Computed values

Crystal	Space group	Functional	E_vac − E_F [eV]
Bi2 Nb3(0001) surface	R-3m	r2SCAN meta-GGA	4.40